Formula  Symmetry  Case  Method  Remark  Formation energy E_f [eV]
ordered Ga0.25Al0.75As  No. 156  V_{As}^0 defect (site 4 of 8), 64-atom cell, from the pure elements  PBEsol  -  3.57
HgZnSTe  No. 24  V_{Hg}^0 defect, 32-atom cell, from the pure elements  PET-OMat-S (machine-learned potential)  -  1.11
Au3Ag2In  Pmmn  neutral Ag vacancy, 24-atom cell, from the pure elements  PBEsol  -  0.59
SrAg2SnS3Se  P1  neutral S interstitial, 32-atom cell, from the pure elements  PBEsol+D3  doubtful: it includes the strain energy of another functional's geometry  0.40
TaSn2S2Se4  No. 156  Se_{S}^0 defect (next to 3 Sn), 36-atom cell, from the pure elements  LDA  doubtful: it includes the strain energy of another functional's geometry  0.24
ordered ScP0.5As0.5  No. 166  V_{As}^0 defect, 28-atom cell, from the pure elements  r2SCAN  -  3.20
MgCu2SnSe4  No. 121  V_{Sn}^0 defect, 32-atom cell, from the pure elements  PBEsol  doubtful  3.25
SrCaZn2As3  No. 2  Zn_{Ca}^0 defect, 28-atom cell, from the pure elements  HSE06  doubtful: it includes the strain energy of another functional's geometry  3.12
Sn2SSe  R3m  neutral Sn vacancy (next to 3 Se), 28-atom cell, from the pure elements  PET-MAD-S 1.6 (machine-learned potential)  doubtful: it includes the strain energy of another functional's geometry  1.15
MgMoFe4  No. 216  Mo_{Fe}^0 defect, 24-atom cell, from the pure elements  PBEsol  doubtful  0.74
Ti4ZnN2  No. 63  V_{Zn}^0 defect, 42-atom cell, from the pure elements  HSE06  doubtful: it includes the strain energy of another functional's geometry  1.63
Ga6Al2P3As5  No. 6  V_{As}^0 defect (site 1 of 5), 32-atom cell, from the pure elements  HSE06  doubtful: it includes the strain energy of another functional's geometry  3.59